Simulation summary

Within HSE06, CuF6Rh (space group Cm, No. 8) (remark: doubtful: it includes the strain energy of another functional's geometry) is found to have a total energy with respect to the C2/m configuration with 100% unlike-atom pairs of 93.94 meV atom⁻¹.

K4CdZnSn2 (space group C2/m) (C2/m order with 33% unlike pairs) was studied in HSE06 (remark: doubtful: it includes the strain energy of another functional's geometry), where its total energy with respect to the C2/m configuration with 100% unlike-atom pairs equals -1.687 meV atom⁻¹.

Within r²SCAN, ordered Cs2Mg0.5Cd0.5Sn (space group C2/m, No. 12) (C2/m ordering, 33% unlike pairs) is found to have a total energy with respect to the C2/m configuration with 100% unlike-atom pairs of -0.064 meV atom⁻¹.

Cu4In4Mg3Pb3 (space group Cm, No. 8) (Cm ordering, 38% unlike pairs) was studied in r²SCAN (remark: doubtful: it includes the strain energy of another functional's geometry), where its total energy with respect to the C2/m configuration with 100% unlike-atom pairs equals 12.05 meV atom⁻¹.